We ran DFT-r2SCAN on KCuCl2 in I-42d and found that its volume is 24.0 Å³ per atom.